Compound & Symmetry & Method & Result \\
\hline
TaNiGa & F-43m & PBEsol+DMFT & largest long-lived d-shell local moment in the paramagnetic state 0.000 μ_B; max. d-shell μ_inst 1.052 μ_B \\
MgLaCo2P2 & P-3m1 & PBEsol+DMFT & largest long-lived d-shell local moment in the paramagnetic state 0.178 μ_B; max. d-shell μ_inst 1.351 μ_B; effective mass enhancement 1.291 \\